According to DFT-r2SCAN, a (1110)-oriented surface of Mg$_2$Zn$_3$SeS$_4$ (space group No. 119) (top layer Mg$_2$Zn$_3$SeS$_4$, then Mg$_2$Zn$_3$SeS$_4$) has an outer atoms move out from slab middle (S) of 0.07 Å, an outer atoms move out from slab middle (Mg) of -0.27 Å, an outer atoms move out from slab middle (Zn) of -0.49 Å and an outer atoms move out from slab middle (Se) of 0.30 Å.
At the DFT-r2SCAN level, a (001)-oriented surface of murashkoite (iron monophosphide) (top layer P, then Fe) shows an outer atoms move out from slab middle (P) of 0.05 Å.
At the DFT-r2SCAN level, a (101)-oriented surface of Ti$_2$VIn (space group No. 123) (top layer half a layer of V, then Ti) shows an outer atoms move out from slab middle (V) of -0.15 Å.
According to DFT-r2SCAN, the (010) face of monoclinic BaNbF7 (space group P21/m) (terminated by F over F and BaNbF3) has an outer atoms move out from slab middle (F) of 0.07 Å.
According to DFT-r2SCAN, a (010)-oriented surface of pucherite (bismuth vanadate) (top layer 2 O, then Bi) has an outer atoms move out from slab middle (O) of -0.02 Å.
At the DFT-r2SCAN level, a (102)-oriented surface of CdBeS$_2$ (space group No. 122) (top layer S, then Cd$_2$Be$_2$S$_2$) shows an outer atoms move out from slab middle (S) of 0.08 Å.
According to DFT-r2SCAN, a (110)-oriented surface of SrLaRh$_4$ (space group No. 216) (top layer half a layer of Rh, then SrLaRh$_2$) has an outer atoms move out from slab middle (Rh) of -0.20 Å.
According to r2SCAN+rVV10, a (010)-oriented surface of stibioclaudetite (SbAsO$_3$) (top layer AsO, then SbO) has an outer atoms move out from slab middle (O) of -0.11 Å and an outer atoms move out from slab middle (As) of 0.01 Å.
According to r2SCAN+rVV10, a (1-12)-oriented surface of Ge$_4$Se$_3$S (space group No. 2) (top layer SeS, then 2 Se and 4 Ge) has an outer atoms move out from slab middle (S) of -0.10 Å and an outer atoms move out from slab middle (Se) of 0.06 Å.
At the DFT-r2SCAN level, a (100)-oriented surface of CuAl2-type dichromium boride (top layer half a layer of B, then Cr) shows an outer atoms move out from slab middle (B) of -0.17 Å.
According to DFT-r2SCAN, a (011)-oriented surface of silver metagermanate (space group No. 19) (top layer Ag, then half a layer of Ag and O) has an outer atoms move out from slab middle (Ag) of -0.61 Å.
At the DFT-r2SCAN level, a (001)-oriented surface of YNiAl$_3$ (space group No. 62) (top layer Y, then Al) shows an outer atoms move out from slab middle (Y) of -0.27 Å.
At the DFT-r2SCAN level, a (001)-oriented surface of Sr$_3$La$_2$N$_4$ (space group No. 12) (top layer La, then N) shows an outer atoms move out from slab middle (La) of -0.06 Å.
According to DFT-r2SCAN, a (110)-oriented surface of NpPt (space group No. 63) (top layer Np, then Pt) has an outer atoms move out from slab middle (Np) of -0.14 Å.
According to r2SCAN+rVV10, a (001)-oriented surface of MgCdZn$_2$Se$_4$ (space group No. 121) (top layer half a layer of Zn, then 2 Se) has an outer atoms move out from slab middle (Zn) of -1.20 Å.
At the DFT-r2SCAN level, a (01-12)-oriented surface of magnesium hexafluorogermanate (space group No. 148) (top layer F, then 2 F) shows an outer atoms move out from slab middle (F) of 0.06 Å.